When MoCr4 in I4/m, No. 87 is calculated with MACE-MPA-0 (machine-learned potential), the lowest zone-center optical phonon frequency (negative if imaginary) is 169.7 cm^-1.
When Yb2Pd3Ir in R-3m, No. 166 is calculated with PBEsol (remark: doubtful: two programs disagree under PBEsol), the formation energy is -0.63 eV per atom.
When the (001) surface of CoGa2Al6 in Immm (18.7 Å film) is calculated with r2SCAN, the E_vac − EF is 4.53 eV.
When MgZnSi2O6 in C2/c is calculated with HSE06, the calculated lowest direct bandgap is 6.192 eV.